Simulation summary

Within DD-PBE0 on HSE06 geometries, Al on Hf's site next to Al on Hf's site in HfO2 (Pca21) (charge -1, spin 1/2, about C1 symmetry, nucleus: Hf with 7 O at 2.05 to 2.31 Å, 3.56 Å from the atom with the most spin) (remark: this charge is never the stable one; the electron may be partly the host's own; the isotropic part lacks core polarization) is found to have an isotropic component of the ¹⁷⁷Hf hyperfine tensor of -7.54 MHz and an axial part (A∥ − A_iso)/2 of the ¹⁷⁷Hf hyperfine tensor of 0.45 MHz.